First-principles data

Formula & System & Method & Remark & Result \\
\hline
sulfur-substituted monoclinic ZrO2, space group P21/c, with S on 1.56% of anion sites & stress-free, Zr32O63S cell & DFT (PBEsol) & - & mean static dielectric constant at fixed strain 21.6; lowest eigenvalue of the clamped static dielectric tensor 17.5; intermediate principal static κ at fixed strain 22.4; highest principal component of the static clamped-strain permittivity 24.8 \\
monoclinic Hf0.5Zr0.5O2, space group P21/c, with Al on 6.25% and P on 6.25% of cation sites & stress-free, one quasi-random Hf14Zr14Al2P2O64 cell & HSE06 hybrid DFT & a more distorted form of the stress-free monoclinic phase is lower & mean static dielectric constant at fixed strain 17.4; lowest eigenvalue of the clamped static dielectric tensor 15.1; intermediate principal static κ at fixed strain 17.2; highest principal component of the static clamped-strain permittivity 20.0 \\
superlattice of alternating (110) layers of perovskite SrTiO3 and SrHfO3 & 1 and 3 cation planes in turn, stress-free, space group P21, pseudocubic axes a ≤ b, single domain at 0 K and fixed strain & r2SCAN+rVV10 with PBEsol's Born charges and ε∞ & not checked against measurements; the cell is polar, so this may be a frozen ferroelectric's response; omits the quantum motion that keeps real SrTiO3 non-polar & mean static dielectric constant ε0 32.2; cross-plane static dielectric constant κ 37.3; static relative permittivity along the a axis 35.0; static permittivity εb 35.1; static dielectric constant along c 26.6 \\
rutile-phase TiO2 doped substitutionally with 1 Bi in place of Ti and interstitially with 1 H per 16 formula units & lowest arrangement found, stress-free, space group P1, the ideal rutile cell's axes a ≤ b, single domain at 0 K and fixed strain & DFT-LDA & the same calculation in r2SCAN+rVV10 missed its lab check; the rutile cell can't hold a distortion that may lower it; functionals disagree on how polar it is; the cell is polar, so this may be a frozen ferroelectric's response; undoped rutile TiO2 comes out much too soft & mean static dielectric constant ε0 216; static relative permittivity along the a axis 156; static permittivity εb 204; static dielectric constant along c 287 \\
polar orthorhombic (Pca21) Hf0.5Zr0.5O2 with Y on 12.5% of the cation sites and Mo on 6.25% of the cation sites & stress-free, one quasi-random Hf13Zr13Y4Mo2O64 cell & r2SCAN meta-GGA & - & mean static dielectric constant at fixed strain 25.7; εaa(0) at fixed strain, a being the long axis 20.5; ε22(0), electronic plus ionic, at fixed strain 28.5; static relative permittivity εr along the polar c-axis at constant strain 28.1 \\
monoclinic Hf0.5Zr0.5O2, space group P21/c, with Ba on 6.25% and Nb on 12.5% of cation sites & stress-free, one quasi-random Hf13Zr13Nb4Ba2O64 cell & DFT (PBEsol) & - & mean static dielectric constant at fixed strain 23.0; lowest eigenvalue of the clamped static dielectric tensor 18.1; intermediate principal static κ at fixed strain 25.1; highest principal component of the static clamped-strain permittivity 25.8 \\
perovskite CaTiO3 with 1 Zn substituting for Ti and 1 O vacancy per 8 formula units & lowest arrangement found, stress-free, space group P1, pseudocubic axes a ≤ b ≤ c, single domain at 0 K and fixed strain & r2SCAN+rVV10 with PBEsol's Born charges and ε∞ & this method missed its lab check; the cell is polar, so this may be a frozen ferroelectric's response; r2SCAN+rVV10 overestimates undoped CaTiO3's permittivity & mean static dielectric constant ε0 121; static relative permittivity along the a axis 106; static permittivity εb 133; static dielectric constant along c 124 \\
perovskite SrZrO3 supercell of 8 formula units with 2 Sr replaced by La and another 1 Sr removed & lowest arrangement found, stress-free, space group Pm, pseudocubic axes a ≤ b ≤ c, single domain at 0 K and fixed strain & DFT (PBEsol) & the same calculation in r2SCAN+rVV10 missed its lab check; the cell is polar, so this may be a frozen ferroelectric's response & mean static dielectric constant ε0 35.2; static relative permittivity along the a axis 36.7; static permittivity εb 38.6; static dielectric constant along c 30.2 \\
tetragonal (P42/nmc) Hf0.5Zr0.5O2 with Sr on 3.12% of the cation sites, compensating vacancies on 1.56% of the O sites and uncompensated vacancies on 1.56% of the O sites & stress-free, one quasi-random Zr16Hf15SrO62 cell & r2SCAN+rVV10 & this method missed its lab check; the tetragonal cell is distorted, and is tetragonal only on average; linear only in small fields & mean static dielectric constant at fixed strain 31.9; lowest eigenvalue of the clamped static dielectric tensor 24.1; intermediate principal static κ at fixed strain 32.2; highest principal component of the static clamped-strain permittivity 39.6 \\
ZrO2:V,N (P21/c monoclinic) with 3.12% cation-site V and 1.56% anion-site N & stress-free, one quasi-random Zr31VO63N cell & r2SCAN+rVV10 & - & mean static dielectric constant at fixed strain 20.4; lowest eigenvalue of the clamped static dielectric tensor 16.9; intermediate principal static κ at fixed strain 21.6; highest principal component of the static clamped-strain permittivity 22.6 \\
Ho-doped tetragonal (P42/nmc) HfO2 with Ho on 12.5% of cation sites and compensating vacancies on 3.12% of O sites & stress-free, one quasi-random Hf28Ho4O62 cell & HSE06 hybrid DFT & the same calculation in r2SCAN+rVV10 missed its lab check; the tetragonal cell is distorted, and is tetragonal only on average; the cell is held, and may deform if free & mean static dielectric constant at fixed strain 35.5; lowest eigenvalue of the clamped static dielectric tensor 28.9; intermediate principal static κ at fixed strain 30.3; highest principal component of the static clamped-strain permittivity 47.4 \\
KNbO3 with the perovskite structure & (111) film at +2% biaxial strain, space group Cm, pseudocubic axes a ≤ b ≤ c, single domain at 0 K and fixed strain & DFT-LDA & the same calculation in r2SCAN+rVV10 missed its lab check; the cell is polar, so this may be a frozen ferroelectric's response & mean static dielectric constant ε0 48.3; out-of-plane static dielectric constant 47.0; static relative permittivity along the a axis 43.0; static permittivity εb 50.9; static dielectric constant along c 50.9 \\
Ho-doped polar orthorhombic Hf0.5Zr0.5O2 (Pca2₁) with Ho on 12.5% of cation sites and charge-compensating vacancies on 3.12% of O sites & stress-free, one quasi-random Hf14Zr14Ho4O62 cell & r2SCAN meta-GGA & - & mean static dielectric constant at fixed strain 24.7; εaa(0) at fixed strain, a being the long axis 20.8; ε22(0), electronic plus ionic, at fixed strain 24.8; static relative permittivity εr along the polar c-axis at constant strain 28.4 \\
Hf0.5Zr0.5O2:Ta,N (P21/c monoclinic) with 12.5% cation-site Ta and 6.25% anion-site N & stress-free, one quasi-random Hf14Zr14Ta4O60N4 cell & HSE06 hybrid DFT & - & mean static dielectric constant at fixed strain 19.4; lowest eigenvalue of the clamped static dielectric tensor 16.3; intermediate principal static κ at fixed strain 20.6; highest principal component of the static clamped-strain permittivity 21.2 \\
anatase TiO2/ZrO2 (100) superlattice & 3 and 1 cation planes in turn, stress-free, space group P21/m, the ideal anatase cell's axes, single domain at 0 K and fixed strain & r2SCAN+rVV10 with PBEsol's Born charges and ε∞ & this method missed its lab check & mean static dielectric constant ε0 53.4; cross-plane static dielectric constant κ 71.7; static relative permittivity along the a axis 71.9; static permittivity εb 61.1; static dielectric constant along c 27.2 \\
monoclinic (P21/c) HfO2 with Al on 6.25% of the cation sites, Gd on 6.25% of the cation sites and compensating vacancies on 3.12% of the O sites & stress-free, one quasi-random Hf28Al2Gd2O62 cell & HSE06 hybrid DFT & - & mean static dielectric constant at fixed strain 17.2; lowest eigenvalue of the clamped static dielectric tensor 15.4; intermediate principal static κ at fixed strain 17.2; highest principal component of the static clamped-strain permittivity 19.1 \\